{"compound": "substitutional hydrogen on an oxygen site, H_O, in amorphous indium gallium zinc oxide (In:Ga:Zn = 3:1:1)", "system": "avg. over sites", "method": "hybrid DFT (HSE06)", "remark": "a learned potential made the glass; not checked against measurements; in r2SCAN it would probably ionise first at some sites", "ΔE‡ of the lowest-barrier hop from H on metal to hydroxyl, defect charge +1 [eV]": 1.14, "smallest activation energy for an elementary H jump between metal cations, charge state +1 [eV]": 1.39}
{"compound": "monoclinic hafnium(IV) oxide", "space_group": "P2_1/c, No. 14", "system": "Au substitutional on Hf (Au_Hf), charge +2, spin 1/2, about C1 symmetry, nucleus: Hf with 7 O at 2.01 to 2.29 Å, 2.19 Å from the atom with the most spin, mean of 2 alike", "method": "PBEsol on HSE06 geometries", "remark": "the isotropic part lacks core polarization", "A_iso(¹⁷⁷Hf) [MHz]": -11.2, "axial hyperfine constant b of hafnium-177 with A∥ = a + 2b [MHz]": 0.58}
{"compound": "amorphous In2O3", "system": "O atom (bonded to 4 In; 3.85 Å from the defect) at interstitial H (charge -1; as a hydroxyl; nearest metals In at 2.5 Å, In at 2.5 Å, In at 2.6 Å, In at 2.8 Å and In at 2.8 Å)", "method": "LAK on r²SCAN geometries", "remark": "such values missed their lab check; a learned potential made the glass; it may ionize in a larger cell; metals trap two of the electrons, and in HSE06 such forms are almost never as stable as charge +1; includes a lasting rearrangement of the glass", "nuclear quadrupole coupling constant C_Q of ¹⁷O [MHz]": 2.46}
{"compound": "dissociation of adsorbed SiH2I2 into adsorbed SiH2I and I on the Co/Si-terminated CoSi(100) surface", "method": "harmonic transition-state theory on optB88-vdW//rev-vdW-DF2", "remark": "the same calculation in rev-vdW-DF2 missed its lab check on barriers; an adsorbate has partly split; it probably has a faster way to split", "decadic logarithm of the forward rate coefficient in s⁻¹ at 200 °C": 11.2, "decadic logarithm of the forward rate coefficient in s⁻¹ at 300 °C": 11.4, "decadic logarithm of the forward rate coefficient in s⁻¹ at 400 °C": 11.5}
{"compound": "gas-phase reaction AlHMe2 → AlMe + CH4", "method": "PBE0-D3(BJ)", "magnitude of the imaginary frequency at the transition state [cm⁻¹]": 1319, "RTS(Al-H) for bond breaking [Å]": 1.582, "RTS(Al-C) for bond breaking [Å]": 2.235, "forming C-H bond length in the transition state [Å]": 1.707}
{"compound": "gaseous BH2OC(CF3)(CHC(CF3)(O))", "system": "10 Pa in a N2 background of 100 Pa", "method": "unimolecular rate theory on PBE0-D3(BJ)", "remark": "the same calculation in ωB97M-V missed its lab check on main-group rates; faster routes may be missing", "log10 of an upper bound on the summed rates of all one-step unimolecular decomposition channels in s⁻¹ at 100 °C": -8.0, "log10 of an upper bound on the summed rates of all one-step unimolecular decomposition channels in s⁻¹ at 200 °C": -2.9, "log10 of an upper bound on the summed rates of all one-step unimolecular decomposition channels in s⁻¹ at 300 °C": 0.4, "log10 of an upper bound on the summed rates of all one-step unimolecular decomposition channels in s⁻¹ at 400 °C": 2.8, "T(k_tot,upper = 0.01 s⁻¹) for one-step unimolecular decomposition [°C]": 225}
{"compound": "gas-phase abstraction from BCl3 by SiH3 to form BCl2 and SiH3Cl", "method": "PBE0-D3(BJ)//ωB97X-D3(BJ)", "remark": "the same calculation in ωB97M-V missed its lab check on activation energies; the saddle lies below the separated products", "H(TS) − H(separated reactants) at 298 K on the doublet (S = 1/2) surface [kJ mol⁻¹]": 34.6}
{"compound": "addition reaction WOF4 + HCl → W(OH)ClF4 in the gas phase", "method": "transition-state theory with Eckart tunneling on r²SCAN-D4//ωB97X-D3(BJ)", "remark": "not checked against measurements; may be far slower at low pressure", "log10(k∞/cm³ molecule⁻¹ s⁻¹) at 100 °C": -21.5, "log10(k∞/cm³ molecule⁻¹ s⁻¹) at 200 °C": -19.8, "log10(k∞/cm³ molecule⁻¹ s⁻¹) at 300 °C": -18.6, "log10(k∞/cm³ molecule⁻¹ s⁻¹) at 400 °C": -17.7}
{"compound": "ligand exchange in water ([Ni(NO3)(H2O)5]⁺ + NO3⁻ ⇄ [Ni(NO3)2(H2O)4] + H2O)", "system": "ligand, in any protonation state: nitrate", "method": "ωB97M-V/C-PCM//B3LYP-D4 with no outer waters", "remark": "the same calculation in ωB97M-V/SMD missed its lab check", "log K for binding at 25 °C": 1.7}
{"compound": "interstitial hydrogen just below the silicon-terminated (10-12) surface of TaSi2", "system": "H in its lowest-energy position at 2.15–4.3 Å depth, 1.0 atoms nm⁻²", "method": "RPBE on rescaled rev-vdW-DF2 geometries", "remark": "the same calculation in rev-vdW-DF2 missed its lab check on pure metals", "absorption energy of H relative to ½ H2(g) (negative = exothermic) [eV]": 0.80, "relative energy vs. surface H [eV]": 1.01}
{"compound": "ferroelectric orthorhombic zirconium(IV) oxide", "system": "Li substitutional on Zr (Li_Zr)", "method": "DD-RSH-CAM", "transition level ε(+/0) measured from the VBM [eV]": 1.56, "transition level ε(+/0) measured down from the CBM [eV]": 4.91, "transition level ε(0/-) measured from the VBM [eV]": 1.93, "transition level ε(0/-) measured down from the CBM [eV]": 4.54, "transition level ε(-/3-) measured from the VBM [eV]": 2.39, "transition level ε(-/3-) measured down from the CBM [eV]": 4.07}
{"compound": "Hg3Li", "space_group": "P6_3/mmc, No. 194", "system": "DFT-r2SCAN optimised crystal structure", "method": "PBEsol + Boltzmann transport with a constant mean free path", "remark": "the same calculation in r2SCAN missed its lab check", "295 K ordinary Hall coeff. (low field, B along a, − for electrons, + for holes) [×10⁻¹⁰ m³/C]": -1.26, "ordinary weak-field Hall coefficient at 295 K with the field along the c axis (negative for electron-like carriers) [×10⁻¹⁰ m³/C]": -0.391, "direction-averaged ordinary low-field Hall coefficient RH at 295 K (negative for electrons) [×10⁻¹⁰ m³/C]": -0.973}
{"compound": "dissociative electron attachment to gas-phase CHBrI yielding Br⁻ and CHI", "method": "PBE0-D3(BJ)//ωB97X-D3(BJ)", "remark": "not checked against measurements; a ground state's spin is unsure", "thermodynamic threshold energy at 0 K [eV]": 0.07}
{"compound": "Al,F-codoped polar orthorhombic Hf0.5Zr0.5O2 (Pca2₁) with Al on 3.12% of cation sites and F on 1.56% of anion sites", "system": "zero stress, single Zr16Hf15AlO63F SQS, homogeneous polarization switching via the tetragonal phase", "method": "DFT-PBEsol", "remark": "not checked against measurements", "ferroelectric switching energy barrier [meV per formula unit]": 50.8, "ΔE between final and initial polarization states, E_final − E_initial, with dopants kept on their original sites [meV per formula unit]": 9.7, "Ps along c (ΔP/2) [μC/cm²]": 50.8}
{"compound": "a-SiO2 with OH coverage of 4.1 nm⁻²", "system": "Si atom (in a molecule with no bond to the surface; bonded to 3 H and N) of intact adsorbed SiH3(NiPr2), adsorbate coverage of 0.69 per nm²", "method": "PBEsol ΔSCF on r²SCAN+rVV10 geometries", "remark": "not checked against measurements; one small patch, and a learned potential made the glass; the surface is metastable, as it has a lower form; at best metastable, as a reacted form is lower", "Si 2p3/2 core-electron binding energy shift (ΔCEBE) relative to Si attached to 3 H and N in an isolated SiH3(NiPr2) molecule [eV]": 0.36}
{"compound": "ZrO2 (polar orthorhombic, No. 29) doped with Ga and Nb on 3.12% and 3.12% of the cation sites respectively", "system": "zero pressure, single Zr30GaNbO64 SQS realization, uniform (no nucleation or domain walls) switching via Pbcm with through-plane O displacement past the cations", "method": "DFT-PBEsol", "remark": "the same calculation in r2SCAN+rVV10 missed its lab check; real films switch at far lower fields", "ideal coercive field from the steepest point of the switching energy profile, forward [MV/cm]": 13.1, "intrinsic coercive field for backward switching, from the steepest slope of the energy path [MV/cm]": 12.9}
{"compound": "InGaZnO4 with an amorphous structure", "system": "O atom (bonded to 1 In, 1 Ga and 2 Zn at 1.86 to 2.19 Å), quenched sample no. 2, free of defects", "method": "LAK on r²SCAN geometries", "remark": "such values missed their lab check; a learned potential made the glass", "nuclear quadrupole coupling constant C_Q of ¹⁷O [MHz]": 4.56}
{"compound": "a 6-atom Ag cluster on monolayer 1T-HfS2", "system": "unreacted with the surface", "method": "r²SCAN+rVV10", "remark": "this method missed its lab check", "energy of the heaped or upright form less the flat-lying form [eV]": -0.46}
{"compound": "CsCl-type OsZr", "system": "DFT-r2SCAN optimised crystal structure", "method": "hybrid DFT (HSE06)", "average Fermi velocity [×10⁵ m/s]": 9.86}
{"compound": "atomic H adsorbed on Ru(0001), with a quarter layer of O in hcp hollows (2×2)", "system": "0.99 adsorbates per nm²", "method": "rev-vdW-DF2", "remark": "not checked against measurements", "binding energy to the surface (negative if bound) [eV]": -2.78, "binding energy relative to ½ H2 (negative = more stable than ½ H2) [eV]": -0.35}
{"compound": "solution-phase step [Cu(NH3)(H2O)4]²⁺ + NH3 → [Cu(NH3)2(H2O)4]²⁺ (solvent: water)", "method": "PBE0-D3(BJ)/SMD//B3LYP-D4 with no outer waters", "remark": "the same calculation in ωB97M-V/SMD missed its lab check; the method's mean absolute error on like measurements is 8.8 log units", "log K for binding at 25 °C": 8.1}
{"compound": "Si(111) terminated with one F per outermost Si atom", "system": "etch step (*Si)SiF3 + F(g) → *Si• + SiF4(g) (F• breaking the last Si-Si back bond; once the site has reacted with 2 F2), cell area 1.15 nm²", "method": "rev-vdW-DF2//r²SCAN+rVV10", "remark": "not checked against measurements; an adsorbed atom starts beneath the surface; its electronic state is in doubt", "reaction energy before product desorption, relative to the separated reactants [eV]": -5.23, "desorption energy (E_des) of the gas-phase product [eV]": 0.29}
{"compound": "polar orthorhombic (Pca21) Hf0.5Zr0.5O2 with Ba on 6.25% of the cation sites and compensating vacancies on 3.12% of the O sites", "system": "σ = 0, single SQS configuration, Hf15Zr15Ba2O62", "method": "r²SCAN+rVV10", "mean Born charge of barium [e]": 2.85, "mean Born charge of hafnium [e]": 5.21, "mean Born charge of zirconium [e]": 5.27, "mean Born charge of oxygen [e]": -2.63}
{"compound": "anatase TiO2(001) with a terminal hydroxyl coverage of 4.7 OH/nm²", "system": "reaction O-H* + MoO2Cl2 → O-MoO2Cl* + HCl (first ligand exchange), surface supercell of 1.28 nm²", "method": "r²SCAN+rVV10", "d(Mo-O) of the new bond, product [Å]": 1.86}
{"compound": "the gas-phase dissociative electron attachment e⁻ + BH3(py) → BH2(py) + H⁻", "system": "py: pyridine", "method": "B2GP-PLYP-D3(BJ)//ωB97X-D3(BJ)", "remark": "not checked against measurements", "thermodynamic threshold energy at 0 K [eV]": 2.54}
{"compound": "Ru_3 supported on the 0.5 ML (2×1) phase of O chemisorbed in the threefold hollows of W(110)", "system": "energetically lowest form found, including reactive binding to the surface", "method": "r²SCAN+rVV10", "remark": "it reacts with the surface, and a lower structure may well be missing", "smallest Ru-Ru separation within the cluster [Å]": 2.67, "distance to the nearest surface W atom [Å]": 2.42, "qB(cluster) [e]": -1.25, "cluster net spin magnetic moment from Hirshfeld analysis [μB]": 2.7, "energy to detach the cluster from the support with its shape held frozen (positive if bound) [eV]": 12.72}
{"compound": "interstitial H at the (131) twin boundary in C54 TiSi2", "system": "one solute atom per 0.73 nm², with a the shortest axis and c the longest", "method": "DFT-PBEsol", "remark": "not checked against measurements", "most negative segregation energy from an interstitial site in bulk TiSi2 (negative if segregation is favoured) [eV]": -0.31}
{"compound": "amorphous indium-zinc oxide (1:3 In:Zn)", "system": "O atom (bonded to 1 In and 3 Zn; 3.95 Å from the defect) at interstitial H (charge +1; as a hydroxyl; nearest metals Zn at 2.4 Å, Zn at 2.5 Å, Zn at 2.5 Å, Zn at 2.5 Å and In at 2.6 Å)", "method": "LAK on r²SCAN geometries", "remark": "such values missed their lab check; a learned potential made the glass", "nuclear quadrupole coupling constant C_Q of ¹⁷O [MHz]": 1.70}
{"compound": "gaseous FeOCl", "system": "name: chlorooxoiron", "method": "PBE0-D3(BJ)//ωB97X-D3(BJ)", "remark": "not checked against measurements; the double hybrid and the other functionals disagree; a ground state's spin is unsure", "adiabatic ionization energy (AIE) [eV]": 10.37}
{"compound": "amorphous In-Ga-Zn oxide (In:Ga:Zn = 1:4:1)", "system": "O atom (bonded to 3 Ga; 2.91 Å from the defect) at an O vacancy (charge +2; the missing O was bonded to 1 In and 2 Ga; nearest metals Ga at 2.4 Å, In at 2.5 Å, Ga at 2.9 Å, Ga at 2.9 Å and Ga at 3.3 Å)", "method": "DFT (r2SCAN)", "remark": "such values missed their lab check; a learned potential made the glass", "nuclear quadrupole coupling constant C_Q of ¹⁷O [MHz]": 4.89, "asymmetry parameter η of the electric field gradient tensor": 0.89}
{"compound": "gas-phase reaction CHCCHCO → CHCCH + CO", "method": "a collision-limit estimate on PBE0-D3(BJ) with Lindemann falloff", "remark": "not checked against measurements; the products need a change of spin", "log10 of the upper-bound rate coefficient in s⁻¹ (300 °C, 100 Pa N2 buffer gas)": -5.8}
{"compound": "the aqueous cleavage of the Si-P bond of SiH2(OH)-PH2 (a cluster model of phosphorus-doped silicon) by water", "system": "3 further explicit waters, in pure water, associative path", "method": "ωB97M-V/SMD//B3LYP-D4", "remark": "this method missed its lab check; the change with temperature is unreliable", "effective activation Gibbs energy at 80 °C (maximum rise above the lowest preceding minimum, reactants included) [kJ mol⁻¹]": 107.2, "log10 of the pseudo-first-order Eyring rate constant per bond in s⁻¹ at 80 °C in pure water": -3.0, "effective activation Gibbs energy at 160 °C (maximum rise above the lowest preceding minimum, reactants included) [kJ mol⁻¹]": 119.1, "log10 of the pseudo-first-order Eyring rate constant per bond in s⁻¹ at 160 °C in pure water": -1.4}